First-principles data

DFT (r2SCAN) gives Cu2GaSi in P4/mmm an E_f of 0.1 eV/atom.
hybrid DFT (HSE06) predicts that tetragonal BC3Hf3 in P4/mmm, #123 has an E_f of -0.8 eV/atom.
DFT (r2SCAN) gives tetragonal IrNb2Ta in P4_2/mmc, #131 an E_f of -0.5 eV/atom.
MS0 predicts that trigonal Cu3RbSSe in P3m1, #156 has an E_f of -0.5 eV/atom.
DFT-PBEsol predicts that hexagonal AuRbS in P-6m2, #187 has an E_f of -0.6 eV/atom.
r²SCAN+rVV10+SOC gives trigonal Na2S3SeTa2 in P3m1, #156 an E_f of -1.3 eV/atom.
MACE-MPA-0 (machine-learned potential) gives tetragonal NbTa5 in P4/mmm, #123 an E_f of 0.0 eV/atom.
DFT (LDA) predicts that rhombohedral H6Na3V in R-3, #148 (remark: doubtful: it includes the strain energy of another functional's geometry) has an E_f of -0.1 eV/atom.
DFT-PBEsol gives tetragonal Ag4Mg3Ti in P4/mmm, #123 an E_f of -0.1 eV/atom.
r²SCAN+rVV10 gives tetragonal Br4FeLi in I-4, #82 (remark: doubtful: it relaxed to a cell whose proportions differ from the given one's by over 8%) an E_f of -1.2 eV/atom.
PET-OMat-S (machine-learned potential) predicts that tetragonal BaSi3Zn4 in P4/mmm, #123 has an E_f of -0.2 eV/atom.
AM05 gives trigonal AuBiGe in P3m1, #156 (remark: doubtful: it includes the strain energy of another functional's geometry) an E_f of 0.1 eV/atom.
DFT (r2SCAN) gives hexagonal AuBaIn in P-6m2, #187 an E_f of -0.7 eV/atom.
DFT-PBEsol gives tetragonal ScSi4TaZr4 in P4/m, #83 an E_f of -0.9 eV/atom.
DFT (r2SCAN) gives monoclinic potassium tellurate(IV) in Cc, #9 an E_f of -1.6 eV/atom.
DFT-PBEsol gives tetragonal Mg2Pb2SeTe3 in P-4m2, #115 an E_f of -0.5 eV/atom.